DFT results

Crystal; Case; Method; Remark; Hall carrier density at 295 K from the absolute value of the average Hall coefficient [×10²² cm⁻³]; 295 K Hall mobility per nm of MFP [cm2/V·s]
anti-CdI2-type silver subfluoride; r2SCAN-relaxed structure; r²SCAN + Boltzmann transport with a constant mean free path; "this method missed its lab check; so anisotropic that a polycrystal's value can lie far from the mean"; 3.19; 0.832